β-wolfram, (110) in-plane biaxial strain of +2.4%; MACE-MPA-0 (machine-learned potential); lowest optical phonon frequency at Γ (imaginary shown as negative) 63.71 cm^-1
Ca2Rh2Ag [Immm, no. 71]; optB88-vdW (remark: doubtful: it includes the strain energy of another functional's geometry); formation energy per atom -0.40 eV/atom
MgZn4S3Se2 [R3m, no. 160], cell parameters taken from CdZn4S3Se2; hybrid DFT (HSE06); theoretical lowest direct band-gap energy E_dir 2.617 eV
MgZn3Se4 [Pm, no. 6]; PBEsol+U; average electron effective mass 0.13 m₀
Ag10InSn [C2/m, no. 12], (001) in-plane biaxial strain of +3%; DFT (r2SCAN); length of lattice vector a 8.749 angstrom; b-axis lattice constant 8.734 angstrom; lattice parameter c 6.154 angstrom; theoretical density 9.921 g/cm3; mean nearest-neighbour (NN) spacing 2.883 angstrom; shortest Sn nearest-neighbour distance 2.923 angstrom
MgV2S6 [C2/m, no. 12]; PET-OMAD-S (machine-learned potential); θD from the mean sound velocity 314.6 K
zirconium(IV) telluride (ZrTe2) [R-3m, no. 166]; DFT (LDA); atomic volume 28.8 Å3/atom
Zr4GeSi [I422, no. 97], (100) in-plane biaxial strain of -3%; MS-B86bl; atomic volume 18.9 Å3/atom
PtCuAl2 [Cmme, no. 67]; DFT (LDA); theoretical band gap 0.00 eV
Hf2MoIn [P4/mmm, no. 123]; WC (remark: without LO-TO splitting); maximum zone-center phonon frequency (no LO-TO splitting) 193 cm^-1
CaScZn4 [F-43m, no. 216], cell parameters taken from CaYZn4; DFT (r2SCAN); electron-phonon resistivity at 300 K 22.1 uOhm cm
Al8NP7 [P-4m2, no. 115], at a pressure of 3 GPa; TPSSh; theoretical lowest direct band-gap energy E_dir 1.543 eV